DFT results

crystal; symmetry; system; theory; result
tetragonal CoNPdSr2; P4/mmm; point defect K_Sr, 1 in every 12 substituted; r2SCAN; "lattice constant a 5.411 Å; lattice constant c 3.471 Å; mean distance from the doped site to its 2 nearest neighbours 2.792 Å; change in volume per atom 0.820 %"
MgLa2SnO6; R-3; (11-20) surface, 11.4 Å film; r2SCAN; surface energy 1.22 J/m²
tetragonal SbScTe; I4/mmm; point defect Cl_Te, 1 in every 10 substituted; MS1; theoretical gap between filled and empty levels 0.000 eV
cubic Pd3S2Sn2; I213; neutral point defect Sn_S, 28-atom cell, chemical potentials of the pure elements; r2SCAN+D3(BJ); formation energy 0.89 eV